{"compound": "Ni7Cu2(10-10) surface", "space_group": "P-62m", "system": "5.9 Å film", "method": "BEEF-vdW", "net magnetization [μB/atom]": 0.46}
{"compound": "Sr3Ti2RuO9", "space_group": "Cmmm", "system": "vanadium incorporated on the Ti sublattice, 1 in 4", "method": "GGA-PBEsol", "average DOS within approximately ±0.4 eV of the Fermi level [states/eV per atom]": 0.234, "spin polarization near the Fermi level [%]": -6.64, "total spin magnetic moment of the cell [μ_B]": 0.998, "largest local magnetic moment (spin contribution) [μ_B]": 0.315}
{"compound": "SrHN(001) surface", "space_group": "Cmcm", "system": "10.8 Å film", "method": "optB88-vdW", "computed energy band gap [eV]": 1.26}
{"compound": "RbLiZnO2(100) surface", "space_group": "I-4m2", "system": "5.2 Å film", "method": "r2SCAN meta-GGA", "surface energy σ [J/m²]": 0.93}